First-principles data

| Crystal | Case | Method | Local magnetic moment in the atomic spheres of the O at 45.47 fs [μ_B] | Local magnetic moment in the atomic spheres of the O at 58.73 fs [μ_B] | Local magnetic moment in the atomic spheres of the O at 74.39 fs [μ_B] |
|---|---|---|---|---|---|
| fluorinated monoclinic HfO2(001), with 7.6 bridging F per nm² | recoil ejection of O from the surface, kick along the outward normal to the O atom, which has 3 O-Hf bonds to the surface and lies 1.71 Å below the highest atom, 1.06 nm² cell at 0 K, one trajectory after a recoil of 12.16 eV | r2SCAN molecular dynamics | 1.21 | 1.33 | 1.40 |